Calculated properties

compound & space group & system & lab value & theory & remark & electron effective mass [m₀] \\
\hline
monoclinic zirconium dioxide & P2$_{1}$/c & strained +4.5% in shear between [100] and [010] & - & HSE & - & 1.94 \\
BeSc$_{2}$SiN$_{4}$ & I$\bar{4}$2m & - & - & MS1 & - & 0.51 \\
LiCoCl3 & Cmc21 & - & - & r2SCAN+D3(BJ) & - & 2.99 \\
Mg$_{2}$Cd$_{3}$S$_{3}$Se$_{2}$ & Imm2 & uniaxial [001] strain of -0.5% & - & GGA-PBEsol & - & 0.15 \\
Sr2BiSbO6 & R-3 & at 8 GPa & - & r²SCAN & - & 0.49 \\
cubic calcium fluoride & - & uniaxial [111] strain of -0.5% & - & HSE & - & 0.55 \\
RbSbF4 & C2 & - & - & GGA-PBEsol & - & 1.53 \\
Pb$_{4}$SSe$_{2}$Te & Cccm & - & - & mBJ & doubtful & 0.21 \\
MgB$_{2}$GeO$_{6}$ & R$\bar{3}$ & strained +4.5% in shear between [1$\bar{1}$00] and [0001] & - & HSE & - & 1.02 \\
Ge$_{2}$C$_{3}$ & C2/m & - & - & MS0 & - & 0.64 \\
Sn2ZrPbO6 & P4mm & at 2.5 GPa & - & DFT-LDA & - & 0.37 \\
Cs$_{2}$InCrBr$_{6}$ & Fm$\bar{3}$m & - & - & MVS & not the ground state & 0.81 \\
Pb2AlBiO6 & I4/m & - & - & GGA-PBEsol & - & 1.44 \\
MgZn$_{3}$Se$_{3}$Te & Amm2 & - & - & r²SCAN & - & 0.15 \\
Zn3Pb5Se4Te4 & Cm & - & - & r²SCAN & - & 0.48 \\
C14H8S6 & P21/c & at 4 GPa & - & r2SCAN+D4 & - & 1.60 \\
scheelite lutetium orthovanadate & - & biaxially strained by +0.8% in the (001) plane & - & r²SCAN & - & 2.27 \\
zinc-blende ZnTe & - & strained +3.38% in shear between [110] and [001] & unstrained ZnTe (cubic (Td), F-43m): electron mass = 0.12 m_e (single crystal) & GLLB-SC & - & 0.09 \\
Mg2Cd2S3Se & R3m & on the lattice of Mg2Zn2S3Se & - & GGA-PBEsol & - & 0.19 \\
Ba2AuS2Br & R-3m & - & - & vdW-DF & - & 0.63 \\
C20H14S2 & P21/c & at 4 GPa & - & r2SCAN+D3(BJ) & - & 1.15 \\
2H-tungsten diselenide & - & - & - & DFT-LDA & - & 0.43 \\
In$_{3}$N$_{2}$P & Cmc2$_{1}$ & - & - & r²SCAN & - & 0.05 \\
Pb$_{4}$GaTaO$_{8}$ & Cmmm & - & - & DFT-LDA & - & 0.34 \\